Simulation summary

When the aqueous conversion of [Fe(C7H4O3)(H2O)4]⁺ (octahedral, sextet, ligand bound by 1 carboxyl O and 1 phenolic O) to [Fe(C7H5O3)(OH)(H2O)3]⁺ (octahedral, sextet, ligand bound by 2 carboxyl O, protonated at phenolic O) (balanced by liquid water; ligand, in any protonation state: salicylate) is calculated with LC-ωPBE-D3(BJ)/SMD//B3LYP-D4 with no outer waters (remark: not checked against measurements), the Gibbs energy change under standard-state conditions at 25 °C is 14.1 kJ mol⁻¹.

We ran ωB97M-V/SMD//B3LYP-D4 with no outer waters on the aqueous conversion of [ReO2(C6H6O7)(OH)(H2O)] (distorted octahedral, singlet, ligand bound by 1 alcohol O and 1 carboxyl O, protonated at carboxyl O ×2) to [ReO3(C6H7O7)] (trigonal bipyramidal, singlet, ligand bound by 1 alcohol O and 1 carboxyl O, protonated at carboxyl O ×3) (balanced by liquid water; ligand, in any protonation state: citrate) (remark: not checked against measurements) and found that its Gibbs energy change under standard-state conditions at 25 °C is -20.8 kJ mol⁻¹.

When the aqueous conversion of [Zn(C6H8N3O2)(H2O)3]⁺ (octahedral, singlet, ligand bound by 1 amine N, 1 carboxyl O and 1 ring N, protonated at ring N) to [Zn(C6H8N3O2)(H2O)2]⁺ (square pyramidal, singlet, ligand bound by 1 amine N, 1 carboxyl O and 1 ring N, protonated at ring N) (balanced by liquid water; ligand, in any protonation state: L-histidinate) is calculated with r²SCAN-D4/SMD//B3LYP-D4 with no outer waters (remark: not checked against measurements), the Gibbs energy change under standard-state conditions at 25 °C is 4.0 kJ mol⁻¹.

We ran LC-ωPBE-D3(BJ)/SMD//B3LYP-D4 with no outer waters on the aqueous conversion of [Zr(C6H5O3)(OH)3(H2O)] (distorted octahedral, singlet, ligand bound by 1 carbonyl O and 1 phenolic O) to [Zr(C6H5O3)(OH)3(H2O)2] (pentagonal bipyramidal, singlet, ligand bound by 1 carbonyl O and 1 phenolic O) (balanced by liquid water; ligand, in any protonation state: maltolate) (remark: not checked against measurements) and found that its Gibbs energy change under standard-state conditions at 25 °C is 31.8 kJ mol⁻¹.

We ran PBE0-D3(BJ)/SMD//B3LYP-D4 with no outer waters on the aqueous conversion of [TeO2(C2H4NO2)2(OH)]⁻ (distorted octahedral, singlet, ligand bound by 2 amine N and 1 carboxyl O) to [TeO2(C2H4NO2)(C2H5NO2)(OH)2]⁻ (octahedral, singlet, ligand bound by 1 amine N and 1 carboxyl O, protonated at amine N) (balanced by liquid water; ligand, in any protonation state: glycinate) (remark: not checked against measurements) and found that its Gibbs energy change under standard-state conditions at 25 °C is 9.9 kJ mol⁻¹.

When the aqueous conversion of [Y(C2H4NO2)(OH)(H2O)5]⁺ (dodecahedral, singlet, ligand bound by 1 amine N and 1 carboxyl O) to [Y(C2H4NO2)(OH)(H2O)6]⁺ (square antiprismatic, singlet, ligand bound by 1 carboxyl O) (balanced by liquid water; ligand, in any protonation state: glycinate) is calculated with LC-ωPBE-D3(BJ)/SMD//B3LYP-D4 with no outer waters (remark: not checked against measurements), the Gibbs energy change under standard-state conditions at 25 °C is 22.8 kJ mol⁻¹.

When the aqueous conversion of [TeO(C2H5NO2)(OH)2] (seesaw, singlet, ligand bound by 1 carboxyl O, protonated at amine N) to [Te(C2H5NO2)(OH)4] (square pyramidal, singlet, ligand bound by 1 carboxyl O, protonated at amine N) (balanced by liquid water; ligand, in any protonation state: glycinate) is calculated with ωB97M-V/SMD//B3LYP-D4 with no outer waters (remark: not checked against measurements), the Gibbs energy change under standard-state conditions at 25 °C is 27.2 kJ mol⁻¹.

We ran r²SCAN-D4/SMD//B3LYP-D4 with no outer waters on the aqueous conversion of [Zn(C6H6NO6)(H2O)2]⁻ (distorted octahedral, singlet, ligand bound by 1 amine N and 3 carboxyl O) to [Zn(C6H6NO6)(H2O)]⁻ (trigonal bipyramidal, singlet, ligand bound by 1 amine N and 3 carboxyl O) (balanced by liquid water; ligand, in any protonation state: nitrilotriacetate) (remark: not checked against measurements) and found that its Gibbs energy change under standard-state conditions at 25 °C is -9.3 kJ mol⁻¹.